DFT results

At the HSE06 level, vanadium (V, which isn't a vacancy) on Ti's site in anatase TiO2 in I41/amd (charge +2, spin 1/2, about C1 symmetry, nucleus: O with 2 Ti at 2.07 to 2.23 Å and 1 V at 2.09 Å, with the most spin) (remark: a lower, rearranged state exists) shows a ¹⁷O Fermi contact term of -51.5 MHz, a ¹⁷O dipolar hyperfine coupling T (A∥ = a_iso + 2T) of -130 MHz, an electric quadrupole interaction constant eQV_zz/h of O-17 of -14.0 MHz, an asymmetry parameter η of 0.26, an atomic spin population (Voronoi partitioning) of 0.890 electrons and an integrated s spin density inside the atomic PAW sphere of 0.013 electrons.
According to HSE06 on r²SCAN geometries, an O atom (bonded to 2 In and 1 Ga at 1.83 to 2.19 Å) in amorphous oxide with a metal composition of In:Ga:Zn = 2:3:1 (defect-free quenched configuration #3) (remark: such values missed their lab check; a learned potential made the glass) has a ¹⁷O QCC (C_Q) of -2.20 MHz.
At the r²SCAN ΔSCF on r²SCAN+rVV10 geometries level, a Cl atom (in Cl3Ti; bonded to Ti, and to Pd of the surface; one of 3 alike) of the adsorbed product of the step TiCl4 → TiCl3* + Cl* on adsorbate-free Pd (111) facet (at a coverage of 0.95/nm²) (remark: its lab check passed, but had no case like this; the product may have lower forms) shows a binding energy of the Cl 2p3/2 photoemission line (zero at the Fermi level, calibrated using one measured line) of 198.13 eV.
At the r²SCAN-D4/SMD//B3LYP-D4 level, oxidation in aqueous solution of the Si-Si bond in SiF-Si at a corner atom of a ten-silicon-atom cage capped with H, mimicking a (111) face, by H2O2 together with HF (stepwise oxidation mechanism, with 3 additional explicit waters, etchant as a preformed complex at 1 M) (remark: this method missed its lab check) shows a G(reactant complex) − G(separated reactants) at 25 °C of 23.6 kJ/mol, a Gibbs free energy of the first transition state (Si-O bond formation and H transfer) relative to the separated reactants at 25 °C of 63.6 kJ/mol, a Gibbs energy at 25 °C of the second activated complex (formation of Si–O, scission of Si–Si and O–O, transfer of hydrogen) taking the separated reactants as zero of 46.4 kJ/mol and a G_rel of the product complex (25 °C, reference: infinitely separated reactants) of -469.3 kJ/mol.